ScCl3 + SiHCl3 → Sc(SiCl3)Cl2 + HCl (silylation, gas phase)
functional: collision-limit rate theory on PBE0-D3(BJ)//ωB97X-D3(BJ)
remark: not checked against measurements; no saddle was found, and the real rate may be far lower; a second search found a slower path, over a saddle
log10 of an upper bound on the rate constant in cm³ molecule⁻¹ s⁻¹ (100 °C, high-pressure limit): -29.4
log10 of an upper bound on the rate constant in cm³ molecule⁻¹ s⁻¹ (200 °C, high-pressure limit): -25.3
log10 of an upper bound on the rate constant in cm³ molecule⁻¹ s⁻¹ (300 °C, high-pressure limit): -22.6
log10 of an upper bound on the rate constant in cm³ molecule⁻¹ s⁻¹ (400 °C, high-pressure limit): -20.7

amorphous Al2O3 with 7.2×10¹⁴ OH/cm², MoO2Cl2 adsorbed on a full inhibitor layer of pyridine (bound by pyridine → pyridine*; 0.9 per nm²), 1.11 nm² of surface per supercell
functional: rev-vdW-DF2//r2SCAN+rVV10
remark: not checked against measurements; one patch of a glass that a learned potential made; the slab has a lower form
molecular adsorption energy (negative if bound): -1.48 eV

AlN(0001), with NH2 on three in four of the top Al atoms and NH3 on the rest, carrying the product of N-H* + MoF6 → N-MoF5* + HF, reaction MoF5* + H2 → MoHF4* + HF, 1.00 nm² cell, gas at 10 Pa
functional: transition-state theory on rev-vdW-DF2//r2SCAN+rVV10
remark: not checked against measurements; a lower path may exist; the polar slab has an unscreened field; the precursor's own reaction is doubtful; the reference surface relaxed to a lower form
Arrhenius activation energy of the reaction from the adsorbed state (250 °C): 1.27 eV
log10 of the rate constant of the reaction from the adsorbed state in s⁻¹ (250 °C): -2.6
log10 of the reaction probability per collision (250 °C): -15.7

parallel bilayer of GaSe-type AlTe on InSe in AbbA CaaC stacking, site order bottom to top, uppercase = anion, coherently strained layers
functional: HSE06 on r2SCAN+rVV10 geometries
remark: not checked against measurements
computed band gap: 1.66 eV

gas-phase reaction B(CF3)Cl2 → B(CF3)Cl + Cl
functional: a collision-limit estimate on CCSD(T)//PBE0-D3(BJ)
remark: not checked against measurements
log10 of an upper bound on the high-pressure rate constant in s⁻¹ (200 °C): -38.3
log10 of an upper bound on the high-pressure rate constant in s⁻¹ (300 °C): -28.6
log10 of an upper bound on the high-pressure rate constant in s⁻¹ (400 °C): -21.8

P substituting for Co at the coincidence interface of Si-terminated CoSi2(111) with β-Si3N4(0001), one solute atom per 0.49 nm², matched at 4:1 surface cells, rotated by 0°, Si3N4 strained by -1.2% and -1.2%
functional: PBEsol
remark: the same calculation in r2SCAN missed its lab check; an idealized interface, with no sites tried inside the Si3N4; the fracture surfaces are metastable
Rice-Wang change in the work of separation per solute atom (negative if embrittling) (solute on the CoSi2 fracture surface): -0.37 eV

GaPtSc (Pnma, No. 62), r2SCAN-optimized geometry with lattice parameters b < a < c
functional: LAK
ballistic conductance per area (across the (111) plane): 0.571 ×10¹⁵ S/m²

tetragonal MoSi2
functional: rev-vdW-DF2
highest phonon frequency, without LO-TO splitting: 440 cm-1
zero-point energy: 0.052 eV/atom
vibrational entropy at 298 K per mole of formula units: 61.1 J/(mol K)

the gas-phase reaction AlEt3 + H2S → AlEt2(SH) + C2H6
functional: r2SCAN-D4//PBE0-D3(BJ)
remark: not checked against measurements
reaction enthalpy at 298 K: -137.4 kJ/mol

a-In–Ga–Zn–O with cation ratio In:Ga:Zn = 1:1:4, O atom (neighbours Zn at 1.91 Å (which has 3 O), Zn at 1.97 Å (4 O), Zn at 2.01 Å (4 O), Zn at 2.03 Å (3 O); 2.7 Å from the defect) at an O vacancy (charge +1; the missing O was bonded to 4 Zn; nearest metals Zn at 1.9 Å, Zn at 2.1 Å, Zn at 2.3 Å, Zn at 3.1 Å and In at 3.5 Å)
functional: HSE06 on r2SCAN geometries
remark: a learned potential made the glass; this form is never the stable one in HSE06
net s spin on the atom (in its PAW sphere): 0.011 electrons
net p spin on the atom (in its PAW sphere): 0.083 electrons

tetragonal ZrO2:La,Ta (P42/nmc, 3.12% La and 3.12% Ta relative to all cations), 0 GPa, Zr30LaTaO64 quasirandom supercell, single configuration
functional: PBEsol
remark: not checked against measurements
shortest edge of the pseudocubic cell: 5.081 Å
middle edge of the pseudocubic cell: 5.089 Å
longest edge of the pseudocubic cell: 5.197 Å

HF on H-terminated Si(110), all top-layer Si dangling bonds capped by H, molecular adsorbate, areal density 0.80 nm⁻²
functional: RPBE-D3//r2SCAN+rVV10
remark: not checked against measurements
adsorption energy (negative if bound): -0.12 eV

Co_5 cluster on the clean distorted cubic TaN(100) surface, before reaction with the surface
functional: PBEsol
remark: the same calculation in r2SCAN+rVV10 missed its lab check; the program warned about an electronic state; a soft, vacancy-free slab, unlike the real crystal; the flat form isn't level
energy of the heaped or upright form less the flat-lying form: -0.61 eV

clean ruthenium (0001) surface, reaction C6H13S* + H2O → HexSH + OH* at a full inhibitor layer of hexanethiol (bound by HexSH → C6H13S* + ½ H2; 5.7 per nm²), 1.57 nm² of surface per supercell
functional: RPBE//r2SCAN+rVV10
remark: r2SCAN+rVV10 missed its lab check on layers' densities and losses
reaction energy (from the separated reactants to the adsorbed products): 1.72 eV
reaction energy (from the separated reactants to the separated products): 0.60 eV
reaction energy (from the separated reactants to the separated products, with the surface annealed): 0.91 eV
desorption energy of the gaseous product: -1.12 eV

gaseous RhCl4, name: rhodium tetrachloride
functional: ωB97M-V//ωB97X-D3(BJ)
remark: spin-contaminated
change in the cation's energy on relaxing from the neutral's geometry: -0.47 eV

B2 PdLu
functional: RPBE
remark: not checked against measurements
Fermi surface area summed over both spins: 35.1 Å⁻²
mean Fermi velocity: 8.07 ×10⁵ m/s
density of states at the Fermi level: 0.581 states/(eV atom)

bare W(110), reaction C2H5O* + H2O → EtOH + OH* at a full inhibitor layer of ethanol (bound by EtOH → C2H5O* + ½ H2; 6.7 per nm²), 1.48 nm² cell, gas at 10 Pa
functional: transition-state theory on rev-vdW-DF2//r2SCAN+rVV10
remark: r2SCAN+rVV10 missed its lab check on layers' densities and losses; includes a rearrangement of the surface
log10 of the rate constant of the reaction from the adsorbed state in s⁻¹ (250 °C): 13.0

oxygen vacancy in amorphous Ga–Zn–O (Ga:Zn = 1:1), realization no. 6 of the 162-atom cell
functional: r2SCAN
remark: a learned potential made the glass; not checked against measurements
mean energy over all O sites, relative to the most stable form found (charge +2, each only locally relaxed): 1.87 eV
standard deviation of the energy over all O sites (charge +2, each only locally relaxed): 0.82 eV

glassy InGaZnO4, Ga atom (bonded to 4 O; 3.02 Å from the defect) at interstitial H (charge +1; as a hydroxyl; nearest metals Ga at 2.4 Å, Ga at 2.5 Å, Zn at 2.7 Å, Ga at 3.0 Å and Ga at 3.1 Å)
functional: r2SCAN
remark: not checked against measurements; a learned potential made the glass; without the cell's charged background, about 0.2 eV higher per unit of positive charge; with the core hole its sign may differ
initial-state Ga 1s binding-energy shift (relative to its element's mean in the defect-free film): -0.12 eV
initial-state Ga 1s binding-energy shift (relative to the same atom without the defect): -0.06 eV

indium zinc oxide (amorphous, 1 In per 1 Zn), O atom (neighbours Zn at 1.91 Å (which has 3 O), Zn at 1.95 Å (4 O), In at 2.12 Å (6 O); 2.74 Å from the defect) at interstitial H (charge 0; as H on metal; nearest metals Zn at 1.6 Å, Zn at 1.9 Å, In at 2.4 Å, Zn at 3.1 Å and Zn at 3.2 Å)
functional: r2SCAN
remark: a learned potential made the glass; the structure isn't a minimum in HSE06; this form is never the stable one in HSE06
net s spin on the atom (in its PAW sphere): 0.003 electrons
net p spin on the atom (in its PAW sphere): 0.105 electrons

indium gallium oxide (amorphous, 3 In per 1 Ga), In atom (bonded to 6 O; to 5 O without the defect; 3.34 Å from the defect) at interstitial H (charge -1; as H on metal; nearest metals Ga at 1.5 Å, In at 2.3 Å, In at 2.5 Å, In at 3.3 Å and Ga at 3.4 Å)
functional: r2SCAN
remark: such values missed their lab check, which had only other elements; a learned potential made the glass; usually not the lowest form at this charge; includes a lasting rearrangement of the glass
quadrupole coupling C_Q of ¹¹⁵In: -229 MHz
field-gradient asymmetry η: 0.45

bare W(110) versus amorphous Si3N4 with 4.3 NH2 and 4.3 NH per nm², initial uptake of W(CO)6 with no inhibitor, precursor at 10 Pa
functional: transition-state theory on optB88-vdW//r2SCAN+rVV10 (no better than guessing on published processes)
remark: r2SCAN+rVV10 missed its lab check on sticking probabilities; first steps on ideal surfaces, not a film's selectivity; one patch of a glass that a learned potential made; the slab has a lower form; this approach missed its lab check on selectivity; uptake on W(110) may be too high
log10 of the uptake rate on W(110) over that on Si3N4 (150 °C): 12.4
log10 of the uptake rate on W(110) over that on Si3N4 (250 °C): 11.0
log10 of the uptake rate on W(110) over that on Si3N4 (350 °C): 9.9

H⁻ + Ru channel in DEA to gaseous RuH
functional: CCSD(T)//ωB97X-D3(BJ)
remark: not checked against measurements; an atom's spin-orbit lowering may be too small
thermochemical threshold energy at 0 K: 1.91 eV

aqueous cleavage of the Si-N bond of Si(NH2)2(OH)-NHSiH3 (a cluster model of silicon nitride) by acetic acid, 3 additional explicit water molecules, 1 M etchant, associative mechanism
functional: r2SCAN-D4/SMD//B3LYP-D4
remark: this method missed its lab check; the change with temperature is unreliable; probably overstates the barrier, as another protonated group would leave first; ωB97M-V's Si-N barriers are far below those from measured etch rates
log10 of the Eyring rate per bond in s⁻¹ (80 °C, 1 mol/L of etchant): 4.2